Computed values

When solid CH3GeNO (SMILES O=C=[N][GeH3]) (molecular crystal, orthorhombic, sp. gr. Pnma, 4 f.u. per unit cell) is calculated with rev-vdW-DF2 (remark: this method missed its lab check on differences between like compounds; melting and decomposition are ignored; this functional's sublimation energies depend on the pseudopotentials), the log₁₀(P_sat/Pa) at -125 °C is -2.7, the log₁₀(P_sat/Pa) at -75 °C is 1.7, the log₁₀(P_sat/Pa) at -25 °C is 4.3, the log₁₀(P_sat/Pa) at 25 °C is 5.9 and the T_subl at p_sat = 1 Torr is 205 K.
We ran rev-vdW-DF2 on substrate-free 1L h-BN with one adsorbed S atom (remark: not checked against measurements) and found that its binding energy of the free neutral atom to the sheet (positive if bound) is 0.96 eV.
We ran r2SCAN on r2SCAN+rVV10 geometries on one Ne atom in organosilicate glass (SiCOH) with one methyl group to each Si (modelled as Si22C22O33H66) (at one cell's lowest site, centred 2.54 Å from the nearest atom of the undisturbed glass, closest contact Ne to H 2.61 Å) (remark: not checked against measurements; the glass is a bond-switching model) and found that its solution energy E_sol (gas-phase reference, negative = bound) is -0.04 eV.
When Co at the Rh Σ11 (113) symmetric tilt GB with [11̄0] tilt axis (fcc) (areal solute density 1/0.84 nm⁻²) is calculated with r2SCAN meta-GGA (remark: not checked against measurements), the energy change on moving the solute from a substitutional site in bulk Rh to its most stable site on either fracture surface is -0.23 eV.
We ran one-shot HSE06 on r2SCAN+rVV10 orbitals and geometries on a freestanding (100)-oriented HfO₂ thin film 2 cation layers thick, cut from the ferroelectric orthorhombic Pca2_1 phase (uncapped clean surfaces, c-axis polar) (remark: not checked against measurements; the film left that phase as it relaxed, and what it became depends on the search) and found that its slab energy in excess of the bulk crystal divided by the total area of both surfaces is 1.301 J/m² and its energy above the bulk monoclinic (P21/c) polymorph is 1098.0 meV per cation.
When the gas-phase dissociative electron attachment e⁻ + Al(OMe) → Al + OCH3⁻ is calculated with PBE0-D3(BJ)//ωB97X-D3(BJ) (remark: not checked against measurements), the 0 K thermochemical threshold energy is 3.41 eV.
We ran r2SCAN meta-GGA on an O atom (bonded to 2 In and 1 Ga at 1.84 to 2.12 Å) in InGaZnO₄ (amorphous, low density, 4.75 g/cm³) (melt-quench model no. 5, without defects) (remark: such values missed their lab check; a learned potential made the glass) and found that its ¹⁷O QCC (C_Q) is 5.12 MHz and its asymmetry parameter η of the electric field gradient tensor is 0.69.
When MoCl5 adsorbed on a full inhibitor layer of acetic acid (bound by AcOH + OH* → C2H3O2* + H2O; 3.8 per nm²), less one molecule per cell, on native-oxide model for ruthenium consisting of a disordered RuO₂ layer on Ru(0001) with 3.8 OH per square nanometre (lateral cell area: 1.57 nm²) is calculated with r2SCAN+rVV10 (remark: one patch of a glass that a learned potential made; the reference layer relaxed to a lower form), the d_min(Cl_molecule–H_surface) is 2.00 Å, the d_min(Cl_molecule–Ru_surface) is 2.40 Å, the d_min(Mo_molecule–O_surface) is 1.90 Å, the vertical position of the precursor's Mo atom relative to the topmost non-hydrogen atom of the unperturbed layer, positive above is -1.3 Å and the net charge of the adsorbed molecule by Bader charge analysis is -0.36 e.
We ran PBEsol + non-self-consistent spin-orbit coupling on rescaled r2SCAN geometries on a free-standing (0001) slab, 0.8 nm thick, of MoP (space group P6̄m2) (5 atomic planes, Mo termination on each side, ordered O adsorption on the top surface at 5.5 atoms nm⁻², [112̄0] transport at 300 K) (remark: not checked against measurements) and found that its ballistic conductance per unit width is 6.18 G₀/nm, its ballistic conductance per unit area is 0.607 ×10¹⁵ S/m², its ratio of ballistic conductance per cross-sectional area to that of the bulk is 0.967 and its σ/σ_bulk (same constant τ) is 0.419.
When gaseous IrI (name: iridium monoiodide) is calculated with B2GP-PLYP-D3(BJ)//ωB97X-D3(BJ) (remark: not checked against measurements; includes a large, rough spin-orbit shift; the ion may have a lower form), the adiabatic ionization energy (AIE) is 8.51 eV.
When wurtzite GaN alloyed with Sb at 16.7% of the cation sites (fully relaxed, single Ga₄₀Sb₈N₄₈ SQS) is calculated with DFT (PBEsol) (remark: not checked against measurements; the gap is narrow, which makes responses unsure), the electromechanical coupling factor kt² is 0.0 %.
We ran RPBE//rev-vdW-DF2 on H elimination from adsorbed cyclo[CCHCHCHCH] to adsorbed cyclo[CCCHCHCH] plus adsorbed H on the Si-terminated Mo₃Si(110) surface (remark: not checked against measurements) and found that its reaction energy relative to isolated adsorbed species, without coadsorbate interactions is 0.44 eV.